DFT results

When Nb3CN (space group R3m) is calculated with PET-OMat-S (machine-learned potential), the elastic constant C44 is 84.11 GPa, the Poisson's ratio (Hill average) is 0.325, the longitudinal speed of sound in a polycrystal is 6.845 km/s, the transverse speed of sound in a polycrystal is 3.486 km/s and the elastic Debye temperature is 494.6 K.
We ran MS2 on ZB GaAs (-3% biaxial strain in the (111) plane) and found that its energy relative to the unstrained cell is 23.72 meV/atom and its mean in-plane stress, positive in tension is -6.090 GPa.
When CaCl2 (space group Fm-3m) is calculated with r2SCANh, the calculated band gap is 6.2 eV. In the lab, CaCl2 (Pnnm) shows a band gap of 10.5 eV (single crystal, XPS and quantum yield).
When B2 WMo (space group Pm-3m) is calculated with optB88-vdW, the volume is 16 Å³ per atom.